Simulation summary

Zn8S2Se3Te3 [#6], biaxially strained by -1.5% in the (001) plane by DFT-PBEsol (remark: doubtful: the gap is so narrow that the bands may be inverted) -> harmonic mean of the directional hole effective masses 0.189 mₑ
SbNbO4 [#14], initial symmetry P-1 by DFT (r2SCAN) -> total energy with respect to the P21/c structure 0.00 meV per atom